r2SCAN+rVV10 gives polar orthorhombic (Pca21) ZrO2 with Al on 3.12% of the cation sites and F on 1.56% of the anion sites (stress-free, one quasi-random Zr31AlO63F cell, uniform polarization reversal with the polar and spacer layers swapping roles) a mean distance moved by the anions relative to the cations of 0.532 angstrom and an effective charge of an anion over its travel of -1.95 e. r2SCAN+rVV10 gives wurtzite ZnO doped with 8.33% Sr on the cation sites (stress-free, one quasi-random Zn44Sr4O48 cell, uniform polarization reversal through the layered hexagonal structure) a mean distance moved by the anions relative to the cations of 1.228 angstrom and an effective charge of an anion over its travel of -2.00 e. r2SCAN+rVV10 predicts that wurtzite-structure GaN containing 12.5 at.% zinc and 12.5 at.% silicon relative to total cations (stress-free, one quasi-random Ga36Zn6Si6N48 cell, uniform polarization reversal through the layered hexagonal structure) has a mean distance moved by the anions relative to the cations of 1.270 angstrom and an effective charge of an anion over its travel of -2.97 e. r2SCAN+rVV10 predicts that Hf₀.₅Zr₀.₅O₂ (polar orthorhombic, Pca2_1) with Al on 6.25% of cation sites and O-site vacancies of which 1.56% of O sites are compensating and 3.12% uncompensated (stress-free, one quasi-random Hf15Zr15Al2O61 cell, uniform polarization reversal through the tetragonal structure) has a mean distance moved by the anions relative to the cations of 0.521 angstrom and an effective charge of an anion over its travel of -2.11 e. r2SCAN+rVV10 gives polar orthorhombic (Pca21) HfO2 with Ca on 6.25% of the cation sites and Mo on 6.25% of the cation sites (stress-free, one quasi-random Hf28Ca2Mo2O64 cell, uniform polarization reversal with oxygen crossing the cation planes, through Pbcm) a mean distance moved by the anions relative to the cations of 0.699 angstrom and an effective charge of an anion over its travel of -2.02 e. r2SCAN+rVV10 predicts that wurtzite AlN with In on 25% of the cation sites, with the dopants filling adjacent basal planes in turn (stress-free, Al36In12N48 cell, uniform polarization reversal through the layered hexagonal structure) has a mean distance moved by the anions relative to the cations of 1.316 angstrom and an effective charge of an anion over its travel of -2.92 e. r2SCAN+rVV10 gives wurtzite AlN doped with 8.33% Yb on the cation sites (stress-free, one quasi-random Al44Yb4N48 cell, uniform polarization reversal through the layered hexagonal structure) a mean distance moved by the anions relative to the cations of 1.159 angstrom and an effective charge of an anion over its travel of -2.98 e. r2SCAN+rVV10 gives Ti-substituted Pca2₁ ZrO₂, 3.12% of cation sites (stress-free, one quasi-random Zr31TiO64 cell, uniform polarization reversal through the tetragonal structure) a mean distance moved by the anions relative to the cations of 0.569 angstrom and an effective charge of an anion over its travel of -1.97 e. r2SCAN+rVV10 predicts that polar orthorhombic (Pca21) HfO2 with La on 6.25% of the cation sites and compensating vacancies on 1.56% of the O sites (stress-free, one quasi-random Hf30La2O63 cell, uniform polarization reversal with the polar and spacer layers swapping roles) has a mean distance moved by the anions relative to the cations of 0.522 angstrom and an effective charge of an anion over its travel of -1.94 e. r2SCAN+rVV10 gives polar orthorhombic (Pca21) ZrO2 with Nb on 12.5% of the cation sites and compensating vacancies on 3.12% of the cation sites (stress-free, one quasi-random Zr27Nb4O64 cell, uniform polarization reversal with oxygen crossing the cation planes, through Pbcm) a mean distance moved by the anions relative to the cations of 0.690 angstrom and an effective charge of an anion over its travel of -2.03 e. r2SCAN+rVV10 predicts that ZrO₂ (polar orthorhombic Pca2₁) doped with Sm on 6.25% of the cation sublattice and charge-balanced by vacancies on 1.56% of O sites (stress-free, one quasi-random Zr30Sm2O63 cell, uniform polarization reversal with oxygen crossing the cation planes, through Pbcm) has a mean distance moved by the anions relative to the cations of 0.715 angstrom and an effective charge of an anion over its travel of -2.02 e. r2SCAN+rVV10 predicts that ZrO₂:Si (polar orthorhombic, Pca2_1) with Si on 6.25% of cation sites and 1.56% of O sites vacant, the vacancies uncompensated (stress-free, one quasi-random Zr30Si2O63 cell, uniform polarization reversal with the polar and spacer layers swapping roles) has a mean distance moved by the anions relative to the cations of 0.448 angstrom and an effective charge of an anion over its travel of -1.98 e. r2SCAN+rVV10 predicts that Hf₀.₅Zr₀.₅O₂ (polar orthorhombic Pca2₁) doped with Ca on 6.25% of the cation sublattice and charge-balanced by vacancies on 3.12% of O sites (stress-free, one quasi-random Hf15Zr15Ca2O62 cell, uniform polarization reversal through the tetragonal structure) (remark: the tetragonal structure is distorted) has a mean distance moved by the anions relative to the cations of 0.480 angstrom and an effective charge of an anion over its travel of -1.97 e. r2SCAN+rVV10 gives Hf₀.₅Zr₀.₅O₂ (polar orthorhombic Pca2₁) doped with Ga on 6.25% of the cation sublattice and charge-balanced by vacancies on 1.56% of O sites ((001) film at +2% biaxial strain, one quasi-random Hf15Zr15Ga2O63 cell, uniform polarization reversal with oxygen crossing the cation planes, through Pbcm) a mean distance moved by the anions relative to the cations of 0.783 angstrom and an effective charge of an anion over its travel of -2.07 e. r2SCAN+rVV10 gives Hf₀.₅Zr₀.₅O₂ (polar orthorhombic, No. 29) doped with Lu and Nb on 12.5% and 12.5% of the cation sites respectively (stress-free, one quasi-random Hf12Zr12Lu4Nb4O64 cell, uniform polarization reversal through the tetragonal structure) a mean distance moved by the anions relative to the cations of 0.575 angstrom and an effective charge of an anion over its travel of -1.98 e. r2SCAN+rVV10 predicts that polar orthorhombic (Pca21) ZrO2 with Ca on 3.12% of the cation sites and compensating vacancies on 1.56% of the O sites ((001) film at -3% biaxial strain, one quasi-random Zr31CaO63 cell, uniform polarization reversal with the polar and spacer layers swapping roles) has a mean distance moved by the anions relative to the cations of 0.579 angstrom and an effective charge of an anion over its travel of -2.08 e.